Computed values

Calculations on SF4 adsorbed on α-cristobalite SiO2(101) with 2.4 OSiMe3 and 2.4 OH per nm² (coverage 0.61 per nm², reacted: split into CH3SF3 (with CH3 from the surface, unbound) and F (on Si), 1 S-F bond opened) with ωB97M-V//r²SCAN+rVV10 (remark: not checked against measurements; one of several forms of this termination; other products may be lower) yield a reactive chemisorption energy, gas-phase reference (negative = exothermic) of -2.51 eV.
With rev-vdW-DF2//r²SCAN+rVV10, we obtain for F₂ adsorbed on silicon (100)-(2×1) terminated with one Cl per dimer atom (coverage 0.85 per nm², reacted: split into 2 × F (on Si), 1 F-F bond opened) (remark: not checked against measurements; other products may be lower) a reactive chemisorption energy, gas-phase reference (negative = exothermic) of -6.52 eV.